Calculated properties

Bi2Te2S on MoTeS by r2SCAN+rVV10 with HSE06 band edges => ΔE_c (Bi2Te2S relative to MoTeS) -0.208 eV
tantalum dioxide (100) grown on lanthanum borate (011) by r2SCAN+rVV10 (remark: this method failed a lab check: work of separation) => ideal work of separation (W_sep) 0.497 J/m^2
platinum(100) grown on molybdenum mononitride (10-10) by r2SCAN+rVV10 => ideal work of separation (W_sep) 4.13 J/m^2, shortest interfacial contact distance 1.95 angstrom, contact potential difference 1.40 eV
AgCu2PS4(010)/tetragonal lead titanate (100) interface by r2SCAN+rVV10 with HSE06 band edges => ΔE_v (AgCu2PS4 relative to PbTiO3) 0.586 eV, ΔE_c (AgCu2PS4 relative to PbTiO3) 0.222 eV
P63/mmc MoSe2(0001) on I-42m Ag2ZnSnS4(001) by r2SCAN+rVV10 with HSE06 band edges => ΔE_v (MoSe2 relative to Ag2ZnSnS4) -0.0969 eV, ΔE_c (MoSe2 relative to Ag2ZnSnS4) -0.0205 eV
Ga(010) on NaF(001) (rock salt structure) by r2SCAN+rVV10 (remark: this method failed a lab check: a work of adhesion's change between two substrates) => separation work 0.220 J/m^2, work of adhesion (capped at twice the metal surface energy) 0.218 J/m^2, Young–Dupré contact angle 147 degrees
SrGeTeO6(11-22) grown on Ag5SbS4(110) by r2SCAN+rVV10 => ideal work of separation (W_sep) 0.704 J/m^2, shortest interfacial contact distance 2.16 angstrom, interface dipole -0.183 eV
(10-17) Ba3Y4O9 surface in R32 by r²SCAN => surface formation energy 1.03 J/m^2